compound & symmetry & system & theory & remark & shortest interatomic distance d(Sr–O) at the highest stress for pairs that were neighbours before straining [angstrom] & d_max(Sr–O) at peak stress over pairs that are neighbors at zero strain [angstrom] & shortest interatomic distance d(Ti–O) at the highest stress for pairs that were neighbours before straining [angstrom] & d_max(Ti–O) at peak stress over pairs that are neighbors at zero strain [angstrom] \\
\hline
SrTiO3 & Pm-3m & cubic perovskite structure, in tension along [110], other stresses relaxed & r²SCAN & in r2SCAN the structure is unstable, or nearly so, even before it's strained; run without spin, though a magnetic state lies lower at the highest stress & 2.73 & 3.87 & 1.86 & 2.37 \\